Computed values

[r2SCAN] calcium cadmium oxide Ca3CdO4 (Cmmm): volume = 13.5 Å³ per atom
[PBE] Cs-Ag compound CsAg (P42/nnm): net magnetic moment = 0.00 μB per atom
[r2SCAN] Pd6InPb (Fm-3m): shear modulus = 40 GPa, Young's modulus = 110 GPa
[r2SCAN] sodium strontium ruthenium oxide NaSr3RuO6 (R-3c): net magnetic moment = 0.00 μB per atom
[r2SCAN] calcium silver silicide Ca2AgSi3 (Fmmm): formation energy = -0.52 eV per atom
[PBE] DyNi4B4 (R-3m): volume = 10.0 Å³ per atom
[PBE] Sc-Be-Al compound ScBeAl (Cmcm): net magnetic moment = 0.00 μB per atom
[r2SCAN] radium osmium oxide RaOs2O6 (P63/mcm) (remark: the magnetic order is undecided): net magnetic moment = 0.00 μB per atom
[r2SCAN] rubidium copper fluoride RbCu2F5 (C2/c): volume = 14.5 Å³ per atom
[r2SCAN] RhIrPt (P3m1): net magnetic moment = 0.16 μB per atom
[PBE] Na-U-Sn compound NaUSn6 (Fm-3m): density = 7.91 g/cm³, energy above competing phases = 2 meV/atom, cohesive energy = 3.43 eV/atom, states at Fermi level = 0.88 per eV per atom
[r2SCAN+rVV10] cesium gold phosphide Cs3Au3P2 (Cmce): net magnetic moment = 0.00 μB per atom